(101) surface of α-cristobalite SiO2 bearing 2.4 trimethylsiloxy and 2.4 OH groups per square nanometer, surface O atom (bonded to H and Si, and to Al of the adsorbate; 3.3 Å below the adsorbate-free surface's top heavy atom) beside intact adsorbed AlCl3, adsorbed at an areal density of 0.61/nm²
functional: HSE06 ΔSCF on r2SCAN+rVV10 geometries
remark: its lab check passed, but had no case like this; one of several forms of this termination
BE(O 1s) relative to E_vac of the surface prior to adsorption (single-line experimental calibration): 539.66 eV
O 1s binding energy shift relative to the substrate peak: 2.44 eV